{"compound": "hydroxylated bixbyite In2O3 (111) surface, bridging OH density 3.4 nm⁻², following replacement of 3.4 OH nm⁻² by Br", "system": "surface unit cell of 1.78 nm²", "method": "r2SCAN+rVV10", "remark": "from a provisional projection", "mean ICOHP per Br-In bond, added Br with 2 In neighbors [eV]": -2.87, "⟨ICOBI⟩(Br–In), added Br, CN_In = 2": 0.43}